Computed values

When orthorhombic BaCu$_2$SiS$_4$ in I222, no. 23 is calculated with r²SCAN, the b-axis hole mass m$_h$,b is 0.49 m_e, the effective mass of holes in the c direction is 0.64 m_e and the m*$_h$,a is 1.0 m_e.
We ran r2SCAN+rVV10 on monoclinic C$_{15}$H$_8$N$_2$OS in P2$_1$, no. 4 and found that its b-axis hole mass m$_h$,b is 1.0 m_e and its m*$_h$,a is 7.7 m_e.
When Bi2Ti2O7 in Ima2 is calculated with r²SCAN, the b-axis hole mass m$_h$,b is 3.7 m_e, the effective mass of holes in the c direction is 4.0 m_e and the m*$_h$,a is 4.7 m_e.
We ran r²SCAN on rhombohedral PbCd(SeO$_4$)$_2$ in R$\bar{3}$, no. 148 and found that its hole effective mass in the ab plane is 5.3 m_e and its effective mass of holes in the c direction is 6.3 m_e.
When monoclinic CsNaVCl$_6$ in C2, no. 5 is calculated with r2SCAN+U+rVV10, the hole effective mass at 15° from the a axis is 4.8 m_e, the b-axis hole mass m$_h$,b is 5.8 m_e and the hole effective mass at 15° from the normal to the ab plane is 14 m_e.
We ran r2SCAN+rVV10 on orthorhombic KAuUTe$_3$ in Cmcm, no. 63 and found that its effective mass of holes in the c direction is 2.0 m_e and its m*$_h$,a is 5.2 m_e.
We ran r²SCAN on rhombohedral Na$_4$Zr$_3$S$_8$ in R$\bar{3}$m, no. 166 and found that its hole effective mass in the ab plane is 0.95 m_e.
We ran r2SCAN+rVV10 on γ-In2Se3 in P61 and found that its hole effective mass in the ab plane is 2.5 m_e and its effective mass of holes in the c direction is 1.6 m_e.
We ran r2SCAN+rVV10 on triclinic CuC$_2$NH$_2$Br in P$\bar{1}$, no. 2 and found that its hole effective mass at 2° from the a axis is 1.7 m_e, its hole mass 12° off [111] is 4.7 m_e and its hole mass 8° off [01$\bar{1}$] is 27 m_e.
When orthorhombic Fr$_2$AgF$_4$ in Cmce, no. 64 is calculated with r²SCAN, the b-axis hole mass m$_h$,b is 1.0 m_e and the effective mass of holes in the c direction is 1.0 m_e.
When Sr3P2F in C2/c is calculated with r2SCAN+rVV10, the b-axis hole mass m$_h$,b is 1.7 m_e, the effective hole mass along a direction tilted 18° from the normal to the b–c plane is 2.7 m_e and the valence-band hole effective mass at an angle of 18° to c is 6.4 m_e.
We ran r²SCAN on tetragonal ZnBe$_3$O$_4$ in I$\bar{4}$2m, no. 121 and found that its hole effective mass in the ab plane is 1.5 m_e and its effective mass of holes in the c direction is 2.1 m_e.
We ran r2SCAN+rVV10 on tetragonal Cs$_2$ReCl$_5$F in I4mm, no. 107 and found that its hole effective mass in the ab plane is 6.3 m_e and its effective mass of holes in the c direction is 3.2 m_e.
We ran r²SCAN on monoclinic ZnP$_2$S$_6$ in C2/c, no. 15 and found that its hole effective mass along a* is 0.65 m_e, its b-axis hole mass m$_h$,b is 1.2 m_e and its effective mass of holes in the c direction is 7.1 m_e.
We ran r²SCAN on LaMgB5O10 in P21/c and found that its hole effective mass at 12° from the a axis is 11 m_e, its hole effective mass at 12° from the normal to the ab plane is 19 m_e and its b-axis hole mass m$_h$,b is 23 m_e.
We ran r2SCAN+rVV10 on monoclinic YSbSe$_3$ in P2$_1$/m, no. 11 and found that its m*$_h$,a is 0.46 m_e, its effective mass of holes in the c direction is 0.75 m_e and its b-axis hole mass m$_h$,b is 1.2 m_e.
When RbKSnBr4 in I4mm is calculated with r2SCAN+rVV10, the hole effective mass in the ab plane is 0.10 m_e.
We ran r²SCAN on orthorhombic Fr$_2$Ga$_2$As$_2$O$_7$ in Imm2, no. 44 and found that its b-axis hole mass m$_h$,b is 1.6 m_e and its m*$_h$,a is 18 m_e.
When monoclinic Li$_3$MnTeO$_6$ in C2, no. 5 is calculated with r2SCAN+U, the m*$_h$,a is 4.5 m_e.
We ran r2SCAN+rVV10 on monoclinic C$_{10}$H$_{14}$Cl$_2$N$_{10}$O in P2/c, no. 13 and found that its m*$_h$,a is 3.4 m_e and its b-axis hole mass m$_h$,b is 4.4 m_e.
We ran r²SCAN on monoclinic CrVSe$_3$ in P2$_1$/m, no. 11 and found that its b-axis hole mass m$_h$,b is 1.4 m_e, its hole effective mass at 7° from the a axis is 1.6 m_e and its hole effective mass at 7° from the normal to the ab plane is 1.9 m_e.
When CaSeO4·2H2O in C2/c is calculated with r2SCAN+rVV10, the effective hole mass along a direction tilted 7° from the normal to the b–c plane is 3.2 m_e and the valence-band hole effective mass at an angle of 7° to c is 19 m_e.
When Cs2SrH4 in I4/mmm is calculated with r2SCAN+rVV10, the hole effective mass in the ab plane is 1.2 m_e and the effective mass of holes in the c direction is 4.0 m_e.
We ran r2SCAN+U on BaInVF6 in P3m1 and found that its hole effective mass in the ab plane is 3.4 m_e.
We ran r2SCAN+rVV10 on rhombohedral Ba$_4$PbCl$_{10}$ in R$\bar{3}$m, no. 166 and found that its hole effective mass in the ab plane is 3.6 m_e.
When tetragonal Zn$_2$SeS in P$\bar{4}$m2, no. 115 is calculated with r²SCAN, the hole effective mass in the ab plane is 0.63 m_e and the effective mass of holes in the c direction is 0.74 m_e.
We ran r²SCAN on monoclinic Li$_3$Ca$_2$IrO$_6$ in C2/m, no. 12 and found that its hole mass 5° off [10$\bar{1}$] is 12 m_e, its hole mass 2° off [101] is 14 m_e and its b-axis hole mass m$_h$,b is 15 m_e.
We ran r²SCAN on orthorhombic Rb$_2$F$_3$ in Cmc2$_1$, no. 36 and found that its b-axis hole mass m$_h$,b is 2.9 m_e.
We ran r2SCAN+rVV10 on monoclinic Rb$_5$AtCl$_4$ in C2/m, no. 12 and found that its b-axis hole mass m$_h$,b is 0.59 m_e.
We ran r2SCAN+U+rVV10 on triclinic In$_2$CrSnCl$_6$ in P$\bar{1}$, no. 2 and found that its hole mass 25° off [101] is 1.1 m_e, its hole effective mass at 3° from the b axis is 2.3 m_e and its hole mass 17° off [1$\bar{1}$$\bar{1}$] is 44 m_e.
We ran r2SCAN+rVV10 on monoclinic Ca$_6$Se$_5$S in C2/m, no. 12 and found that its hole mass 10° off [10$\bar{1}$] is 0.78 m_e and its hole mass transverse to that direction is 0.77 m_e.
We ran r2SCAN+rVV10 on trigonal Cs$_3$SrMg$_2$Cl$_9$ in P$\bar{3}$m1, no. 164 and found that its hole effective mass in the ab plane is 2.3 m_e and its effective mass of holes in the c direction is 2.7 m_e.